Calculated properties

According to DFT (PBEsol), A15 Mo3Si (-4.5% uniaxial strain along [001], other dimensions held) has an energy relative to the unstrained cell of 52.83 meV/atom and a uniaxial stress, positive in tension of -27.45 GPa.

According to SevenNet-0 (machine-learned potential), Ge2O6PbSr (space group No. 225) (+1.5% uniaxial strain along [111], other dimensions held) has an energy relative to the unstrained cell of 2.525 meV/atom and a uniaxial stress, positive in tension of 4.549 GPa.